Computed values

compound & space group & case & theory & result \\
\hline
P$_{2}$TeZn & #160 & - & rev-vdW-DF2 & E$_{f}$ 0.0 eV/atom \\
Ta2W2Mo & I4mm & +3% uniaxial strain along [100] & v2-sregTM & N(E) within ~0.2 eV of E$_{F}$ 0.521 states/eV per atom \\
Co$_{3}$Cr$_{2}$MoPt$_{3}$Ta$_{3}$ & #2 & - & PBEsol & B$_{0}$ 255 GPa \\
AsO$_{3}$Y & #160 & - & r2SCAN & E$_{f}$ -2.6 eV/atom \\
ZnMg4Se2Te3 & I-4m2 & - & HSE06 & calculated minimum direct band gap 2.503 eV \\
BHfNaO$_{4}$ & #82 & lattice parameters set to NaBTiO$_{4}$ values & MACE-MPA-0 (machine-learned potential) & lowest zone-center optical phonon frequency (negative if imaginary) 110.5 cm-1 \\
H$_{4}$PtSr$_{2}$ & #139 & - & r2SCAN & electron effective mass 0.39 m_0 \\
Ag$_{2}$H$_{6}$LiRh & #225 & - & PBEsol & E$_{f}$ 0.0 eV/atom \\